Simulation summary

HSE06 on r2SCAN geometries gives an O atom (bonded to 1 In, 1 Ga and 1 Zn at 1.83 to 2.14 Å) in reduced-density amorphous InGaZnO4 (ρ = 5.24 g cm⁻³) (defect-free, quenched sample 3) (remark: such values missed their lab check; a learned potential made the glass) a ¹⁷O C_Q of 4.88 MHz. r2SCAN predicts that an O atom (bonded to 2 Ga and 1 Zn; 2.81 Å from the defect) at an O vacancy holding one H (charge -1; as H on metal; the missing O was bonded to 3 Ga; nearest metals Ga at 1.8 Å, Ga at 2.4 Å, Ga at 2.5 Å, Ga at 2.6 Å and Zn at 3.0 Å) in amorphous Ga-Zn oxide (Ga:Zn = 2:1) (remark: such values missed their lab check; a learned potential made the glass; metals trap two of the electrons, and in HSE06 such forms are almost never as stable as charge +1) has a ¹⁷O C_Q of 5.44 MHz and a η (EFG) of 0.67. HSE06 on r2SCAN geometries gives an O atom (bonded to 1 In and 2 Ga; 3.72 Å from the defect) at an O vacancy holding one H (charge +1; as H on metal; the missing O was bonded to 1 In and 2 Ga; nearest metals Ga at 1.9 Å, In at 2.0 Å, Ga at 2.9 Å, In at 3.1 Å and Zn at 3.3 Å) in amorphous oxide with a metal composition of In:Ga:Zn = 1:2:1 (remark: such values missed their lab check; a learned potential made the glass; includes a lasting rearrangement of the glass) a ¹⁷O C_Q of 6.38 MHz. LAK on r2SCAN geometries gives an O atom (bonded to 3 In at 2.02 to 2.18 Å) in amorphous oxide with a metal composition of In:Ga:Zn = 10:1:1 (defect-free, quenched sample 3) (remark: such values missed their lab check; a learned potential made the glass) a ¹⁷O C_Q of 5.00 MHz.